First-principles data

Formula & Symmetry & Method & Remark & Electron effective mass [m₀] \\
\hline
ordered AlP₀.₅As₀.₂₅Sb₀.₂₅ & R3m & r2SCAN meta-GGA & - & 0.33 \\
ordered Y₂S₂Te₀.₅Se₀.₅ & C2/m & r2SCAN+D3(BJ) & - & 0.45 \\
MgZn2As2 & P-3m1 & HSE06 hybrid DFT & - & 0.17 \\
CsKTlTaSe4 & I222 & r2SCAN meta-GGA & - & 1.01 \\
ordered Mg₀.₂₅Zn₀.₇₅Te₀.₅S₀.₂₅Se₀.₂₅ & Amm2 & r2SCAN meta-GGA & - & 0.15 \\
ordered Cd₀.₆Zn₀.₄Te & I4̄m2 & TASK & - & 0.14 \\
La3BiSe3 & C2/m & GGA-PBEsol & - & 0.43 \\
LiInSnTe₃Se & P1 & GGA-PBEsol & - & 0.46 \\
CaHOAt & C2/m & r2SCAN meta-GGA & - & 0.26 \\
RbHgBiCl₆ & P312 & GGA-PBEsol & - & 1.01 \\
SrAl₂S₂Se₂ & Cccm & r2SCAN meta-GGA & doubtful & 0.66 \\
Na6OSe2 & P-3m1 & HSE06 hybrid DFT & - & 0.24 \\
In₂BaCl₂Br₂ & C2/m & r2SCAN+rVV10 & - & 0.52 \\
RbScC2S4O2 & P-1 & r2SCAN+D3(BJ)-ATM & doubtful & 1.10 \\
MgZnCdSe₃ & P2₁ & DFT-LDA & - & 0.12 \\
ZnB₂SiO₆ & R3̄ & GGA-PBEsol & - & 0.69 \\
LiAg₂SO₄F & P4̄2m & GGA-PBEsol & - & 0.48 \\
Na₂CdSiSe₄ & I4̄2m & N12 & - & 0.20 \\
ZrSn₂O₆ & P3̄1m & GGA-PBEsol & - & 0.38 \\
LiScAuIn & F4̄3m & mBJ & - & 0.71 \\
Sr₃ZnO₄ & Cmmm & DFT-LDA & - & 0.29 \\
CsTlIn₂Cl₄ & P2/m & DFT-LDA & doubtful & 0.44 \\
MgBeZn₂S₄ & R3m & LAK & - & 0.27 \\
Al₄GaNAs₄ & I4̄ & HSE06 hybrid DFT & doubtful & 0.30 \\